According to r2SCAN+rVV10, ordered Mg0.5Cd0.5Te0.25Se0.75 (Cm) has a heat of formation of -1.01 eV per atom.
According to r2SCAN, AuBiO2 (C2/c) has a magnetic moment of 0.00 μB/atom.
At the r2SCAN level, FePd8 (I4/mmm) shows a largest local moment of 3.60 μ_B, a magnetisation μ0M of 0.56 T, a magnitude of the spin polarization at the Fermi level of 64 % and a FM stabilisation energy against the most favourable competing order of 108 meV per magnetic atom.
At the r2SCAN, for the best-conducting or the mean polarisation level, AlB2Co2 (Cmmm) (remark: above a zero of ε1 at 1.32 eV that is too damped to count) shows a ħω_p of the lowest plasmon (most conductive polarisation or polarisation average) of 22.60 eV.
According to DD-RSH-CAM with spin-orbit coupling, thallium hexafluoroantimonate (R-3) has an offset of the lowest direct gap above the band gap calculated with DD-RSH-CAM of 0.25 eV.
At the PBEsol level, SmNiTl (P-62m) (remark: 4f levels left out) shows a calculated electronic band gap of 0.00 eV.
At the r2SCAN+rVV10 level, 2H-MoS2 (P63/mmc) shows a heat of formation of -0.99 eV per atom. Experimentally, it has a formation enthalpy of -276.1 kJ/mol (single crystal, 298 K).
At the HSE06, with r2SCAN's spin-orbit correction level, Cd3TeSe2 (Fdd2) shows a calculated absorber energy bandgap (Eg) in the photodiode of 1.28 eV.
According to r2SCAN, with independent particles, strontium subnitride (R-3m) has a 193 nm k value of the film of 0.77 and a 193 nm refractive index (RI) of the film of 1.41.
At the r2SCANh level, O10Sr2W3 (C2/m) shows a density of 7.67 g/cm³ and an energy relative to the most stable decomposition products of 93 meV per atom.
According to r2SCAN, Au7Pd (Fm-3m) has a heat of formation of -0.05 eV per atom.
According to r2SCAN+U, MnO6PdSe (P-31c) has a shear modulus G of 69 GPa and an elastic modulus of 178 GPa.